With r²SCAN+rVV10 with HSE06 band edges, we obtain for hexagonal CdSe (101̄0)/trigonal BaZnO₂ (101̄0) a valence offset (film less substrate) of 1.13 eV and a conduction offset (film less substrate) of -1.39 eV.
Calculations on Fm-3m YSe(100) on I-43m Li3NbO4(100) with r²SCAN+rVV10 with HSE06 band edges (remark: this method failed a lab check: a barrier's change between two metals on one substrate) yield an electron barrier of 0.33 eV and a hole barrier of 5.15 eV.
Calculations on F in an interstitial site at the interface between TiSi(111) and the Si(001) substrate (2D concentration of 0.56×10¹⁴ atoms per cm²) with r²SCAN (remark: another sort of site lies lower; a nearly equal site gives another shift; an idealized interface; this method failed its lab check) yield a segregation energy (from the interior of Si) of -1.96 eV, a segregation energy (from the interior of TiSi) of -2.68 eV and a shift of the electron barrier (doped less clean) of -0.03 eV.
Calculations on the tetragonal MnPt (110)/cubic Cu₃Au (110) interface with r²SCAN+rVV10 yield a work of separation of 3.16 J/m², a shortest distance across of 2.41 Å and a contact potential of 0.10 eV.